r2SCAN meta-GGA gives the (001) facet of magnesium pyroarsenate (C2) a surface energy σ of 1.03 J m⁻².
r2SCAN meta-GGA gives Zr3C2Bi2 (R-3m) a ρ_calc of 8.38 g/cm³, a formation energy with respect to competing phases of -34 meV per atom, an E_coh of 6.05 eV atom⁻¹ and a DOS at EF of 0.22 per eV per atom.
r2SCAN meta-GGA gives Au₃CuPa₂ (Imm2) a formation enthalpy of -0.47 eV atom⁻¹.
r2SCAN meta-GGA predicts that the (202̄1) facet of Ru₃Ni (P6₃/mmc) (spin polarisation off) has a vacuum work function of 4.98 eV.
HSE06 hybrid DFT gives In₁₅PbO₂₄ (P1̄) a ρ_calc of 7.27 g/cm³ and a formation energy with respect to competing phases of 19 meV per atom.
GGA-PBEsol predicts that K2Pt3Bi3 (P63/mcm) has a formation enthalpy of 0.04 eV atom⁻¹.
r2SCAN+rVV10 gives Be₂SiS₄ (I4̄) a formation enthalpy of -0.99 eV atom⁻¹.
band alignment in G0W0 (on r2SCAN's bands) gives the (100) facet of ordered K₀.₅Na₀.₅GaTi₂O₆ (C2/c) an ionisation energy of the most stable surface (G₀W₀) of 5.63 eV and a one-shot GW electron affinity at the most stable facet of 0.22 eV.
r2SCAN meta-GGA predicts that Mg5Ta3N8 (R-3m) has a ρ_calc of 7.78 g/cm³, a formation energy with respect to competing phases of 36 meV per atom, an E_coh of 5.72 eV atom⁻¹ and a DOS at EF of 0.16 per eV per atom.
GGA-PBEsol gives PtGa (P213) a G of 63 GPa and a tensile modulus of 170 GPa.
r2SCAN+D4 gives Li₂H₄TeO₆ (C2/c) an atomic volume of 8.3 Å^3/atom.
the study of adsorption in HSE06 (starting from r2SCAN's structures) gives the (010) facet of NiSc₂As (Cmcm) a ΔE_O* (HSE06) of 0.42 eV.
r2SCAN meta-GGA predicts that the (0001) surface of LiZnCl3 (R-3) has an ionization potential of 8.40 eV.
GGA-PBEsol gives Sc5InN5 (P4/mmm) a weighted surface energy of the Wulff shape of 0.58 J m⁻², a surface area fraction of the dominant form on the equilibrium crystal shape of 69 %, a particle flatness (Wulff model) of 4.61, a Wulff shape elongation of 1, an ECS sphericity of 0.62 and a ΔEf (5 nm particle) of -1.686 eV atom⁻¹.
r2SCAN+rVV10 gives the (10-17) surface of La4O4N (R-3m) a vacuum work function of 2.13 eV.
r2SCAN meta-GGA gives the (100) facet of Pt₈Ba₁₆O₂₃Se (Amm2) a surface energy σ of 0.49 J m⁻².
r2SCAN meta-GGA predicts that Zr₇Ba₆CsO₂₁ (P2/m) has a ρ_calc of 6.12 g/cm³, a formation energy with respect to competing phases of 27 meV per atom, an E_coh of 6.65 eV atom⁻¹ and a DOS at EF of 0.32 per eV per atom.
HSE06 hybrid DFT gives TiPbO₄ (P2₁/c) a calculated E_gap of 2.27 eV.
r2SCAN+rVV10 gives PtSbAs (Pca2₁) a net magnetization of 0.00 μB/atom.
r2SCAN meta-GGA predicts that tantalum diantimonide (C2/m) has a G of 79 GPa and a tensile modulus of 190 GPa.
r2SCAN+U predicts that Zr11VO24 (P1) has an energy to create one oxygen vacancy on a crystal facet of 3.27 eV.
r2SCAN meta-GGA gives Pt15MoS16 (I-4) a largest site-resolved magnetic moment of 2.31 μ_B, a net magnetization of 0.00 T and an energy gain of the FM state over the most stable alternative spin configuration of -6 meV per magnetic atom.
HSE06 hybrid DFT gives HfCuLuS₄ (P4₁22) a calculated Eg (direct) of 1.09 eV and a calculated electronic band gap Eg with SOC included of 1.07 eV.
r2SCAN meta-GGA gives olivine-type Mg2SiS4 (Pnma) a ρ_calc of 2.44 g/cm³, a formation energy with respect to competing phases of -45 meV per atom and an E_coh of 4.16 eV atom⁻¹.